First-principles data

Q: What does DFT-PBE give for a sheet of SnGeTe3Se (remark: doubtful: the cell and its end members may not have kept one structure)?
A: The E_mix (reference: SnGeSe₄ and SnGeTe₄ sheets of the same type) is 20.26 meV atom⁻¹.